Computed values

1. KAlSi [P4/nmm], (001) surface: r2SCAN+rVV10 work function 1.6 eV
2. Hg3N7Nb3Ta12(0001) surface [P-31m, No. 162]: DFT (r2SCAN) work function 4.7 eV
3. Ti4Ge3Sb5 [P-42m], (100) surface: DFT (r2SCAN) work function 4.5 eV
4. SbZr3(100) surface [I-4, No. 82]: DFT (r2SCAN) work function 3.5 eV